| Formula | Symmetry | System | Method | Result |
|---|---|---|---|---|
| Pb4 S3 Se1 | R-3m | (01-15) surface | r2SCAN+rVV10 | surface energy 0.43 J/m2 |
| Ca1 Cu2 P2 | I4/mmm | - | r2SCAN+rVV10 | elongation of the equilibrium shape 1; flatness of the equilibrium shape 1.65; share of the equilibrium shape on its main form of face 91 %; mean surface energy of the equilibrium shape 0.648 J/m²; formation energy of a 5 nm particle -0.571 eV per atom; sphericity of the equilibrium shape 0.83 |
| La2 Sc1 Si2 | P4/mbm | - | r2SCAN+rVV10 | bulk modulus 72 GPa |
| orthorhombic LaYO3 | - | - | r2SCAN+rVV10 | formation energy -3.82 eV/atom |